{"compound": "Pd5ScH2", "space_group": "No. 65", "method": "DFT (r2SCAN)", "ΔE_f [eV atom⁻¹]": -0.50}
{"compound": "RuMg2H6", "space_group": "No. 87", "method": "DFT (r2SCAN)", "ΔE_f [eV atom⁻¹]": -0.40}
{"compound": "La2AlSi2", "space_group": "Immm", "method": "DFT-PBEsol", "ΔE_f [eV atom⁻¹]": -0.67}
{"compound": "baddeleyite-type NbON", "space_group": "No. 14", "method": "optB86b-vdW", "ΔE_f [eV atom⁻¹]": -1.95}
{"compound": "Os2BaB2", "space_group": "No. 139", "method": "r2SCAN+rVV10", "ΔE_f [eV atom⁻¹]": -0.23}
{"compound": "CaCs2SiO4", "space_group": "No. 36", "method": "DFT (r2SCAN)", "ΔE_f [eV atom⁻¹]": -2.65}
{"compound": "Cs4N9Br", "space_group": "No. 204", "method": "DFT-PBEsol", "ΔE_f [eV atom⁻¹]": -0.44}
{"compound": "Ti2GeSi3", "space_group": "No. 5", "method": "DFT (r2SCAN)", "ΔE_f [eV atom⁻¹]": -0.47}
{"compound": "Zr2SiSb3", "space_group": "No. 115", "method": "r2SCAN+rVV10", "ΔE_f [eV atom⁻¹]": -0.66}
{"compound": "TaNF", "space_group": "No. 59", "method": "r2SCAN+rVV10", "ΔE_f [eV atom⁻¹]": -2.04}
{"compound": "MoTaN", "space_group": "No. 129", "method": "DFT (r2SCAN)", "ΔE_f [eV atom⁻¹]": -0.89}
{"compound": "TiCoAs2", "space_group": "P-3m1", "method": "DFT (r2SCAN)", "ΔE_f [eV atom⁻¹]": -0.62}
{"compound": "KBiP2S6", "space_group": "Pc", "method": "r2SCAN+rVV10", "ΔE_f [eV atom⁻¹]": -0.61}
{"compound": "VHgNaO4", "space_group": "No. 63", "method": "r2SCAN+rVV10", "ΔE_f [eV atom⁻¹]": -1.92}
{"compound": "CsCl-type RhFe", "method": "DFT-PBEsol", "ΔE_f [eV atom⁻¹]": 0.00}
{"compound": "GaPd2Ca", "space_group": "No. 225", "method": "DFT-PBEsol", "ΔE_f [eV atom⁻¹]": -0.60}
{"compound": "BiYBa2O6", "space_group": "No. 148", "method": "DFT (r2SCAN)", "ΔE_f [eV atom⁻¹]": -2.67}
{"compound": "Ga2Cd3Sr", "space_group": "No. 191", "method": "DFT (r2SCAN)", "ΔE_f [eV atom⁻¹]": -0.20}
{"compound": "Ta2O5", "space_group": "No. 5", "method": "r2SCAN+rVV10", "ΔE_f [eV atom⁻¹]": -2.73, "lab value": "Ta2O5 (phase not stated): formation enthalpy = -2091.6 kJ/mol, or -3.0969 eV/atom (298 K)"}
{"compound": "In2CaTe4", "space_group": "No. 66", "method": "r2SCAN+rVV10", "ΔE_f [eV atom⁻¹]": -0.82}
{"compound": "Ca3Pt", "space_group": "Cmcm", "method": "DFT (r2SCAN)", "ΔE_f [eV atom⁻¹]": -0.64}
{"compound": "ScCuSe2", "space_group": "No. 12", "method": "DFT (r2SCAN)", "ΔE_f [eV atom⁻¹]": -1.29}
{"compound": "Hg6Sb4O5Br8", "space_group": "No. 15", "method": "DFT (r2SCAN)", "ΔE_f [eV atom⁻¹]": -0.85}
{"compound": "CaSiH", "space_group": "R-3m", "method": "DFT (r2SCAN)", "ΔE_f [eV atom⁻¹]": -0.53}